Computed values

aluminum nitride (AlN), Nᵢ-Zr_Al complex, charge -1, spin 1/2, about C1 symmetry, nucleus: N with 4 Al at 1.82 to 1.96 Å, 4.5 Å from the atom with the most spin by DD-PBE0 on HSE06 geometries (remark: this charge is never the stable one) → ¹⁴N isotropic hyperfine coupling constant 15.4 MHz, dipolar hyperfine coupling T of ¹⁴N (A∥ = A_iso + 2T) 3.06 MHz, C_Q(¹⁴N) -0.83 MHz, Voronoi spin population of the atom 0.059 electrons
BN in F-43m, C on N's site next to Mg on B's site, charge +1, spin 1/2, about C1 symmetry, nucleus: N with 4 B at 1.55 to 1.57 Å, 2.39 Å from the atom with the most spin by DD-PBE0 on HSE06 geometries (remark: probably depends on the cell's size) → ¹⁴N isotropic hyperfine coupling constant 4.63 MHz, dipolar hyperfine coupling T of ¹⁴N (A∥ = A_iso + 2T) 3.87 MHz, C_Q(¹⁴N) 0.47 MHz, Voronoi spin population of the atom 0.060 electrons
gallium(III) nitride (GaN), Ge_Ga-Fe_Ga complex, charge +1, spin 5/2, about Cs symmetry, nucleus: N with 1 Ge at 1.88 Å, 2 Ga at 1.98 Å and 1 Fe at 2.01 Å, 2.01 Å from the atom with the most spin by DD-PBE0 on HSE06 geometries → ¹⁴N isotropic hyperfine coupling constant 4.71 MHz, dipolar hyperfine coupling T of ¹⁴N (A∥ = A_iso + 2T) 1.02 MHz, C_Q(¹⁴N) 1.45 MHz, Voronoi spin population of the atom 0.142 electrons